DFT results

At the r2SCAN+D3(BJ) level, C5H4O3 (P2_1/c) (under 2 GPa) shows a hole eff. mass (directional harmonic avg.) of 6.629 m0.

At the PBEsol level, C10H34N4Li2O22P4 (P-1) (remark: doubtful) shows a hole eff. mass (directional harmonic avg.) of 6.192 m0.

According to SCAN, wolframite-type MgWO4 (P2/c) (remark: doubtful) has a hole eff. mass (directional harmonic avg.) of 3.798 m0.

At the PBEsol level, titanium orthosilicate (Pmmm) shows a hole eff. mass (directional harmonic avg.) of 1.974 m0, a G_Hill of 138.6 GPa, a Hill-averaged Young's modulus of 350.5 GPa, a Poisson's ratio ν_H in the Hill approximation of 0.265 and a polycrystalline longitudinal sound velocity of 10.13 km/s.